Simulation summary

| Crystal | Symmetry | Functional | Result |
|---|---|---|---|
| thallium iron bromide (TlFeBr3) | Pnma | r2SCAN+rVV10 | calculated lowest direct bandgap 1.23 eV |
| WMgLaNaO6 | C2/m | HSE06 | calculated lowest direct bandgap 4.70 eV; calculated energy gap including spin-orbit interaction 4.59 eV |